Calculated properties

* amorphous ternary oxide containing indium and zinc in a mole ratio of 1 to 5, O atom (bonded to 1 In and 3 Zn; 2.89 Å from the defect) at interstitial H (charge -1; as a hydroxyl; nearest metals Zn at 2.3 Å, Zn at 2.3 Å, Zn at 2.6 Å, Zn at 2.7 Å and Zn at 2.9 Å): LAK on r²SCAN geometries (remark: such values missed their lab check; a learned potential made the glass; it may ionize in a larger cell; metals trap two of the electrons, and in HSE06 such forms are almost never as stable as charge +1; the sign means little, as η is near 1) ¹⁷O quadrupolar coupling constant C_Q 1.27 MHz
* amorphous InGaZnO4 of low density (4.75 g/cm³), O atom (bonded to 2 Ga and 1 Zn; 2.86 Å from the defect) at an O vacancy holding one H (charge -1; as H on metal; the missing O was bonded to 1 In, 1 Ga and 1 Zn; nearest metals In at 2.0 Å, Zn at 2.0 Å, Ga at 2.0 Å, Ga at 3.0 Å and Zn at 3.7 Å): r2SCAN (remark: such values missed their lab check; a learned potential made the glass; it may ionize in a larger cell; metals trap two of the electrons, and in HSE06 such forms are almost never as stable as charge +1) ¹⁷O quadrupolar coupling constant C_Q 4.76 MHz, quadrupolar asymmetry parameter ηQ 0.10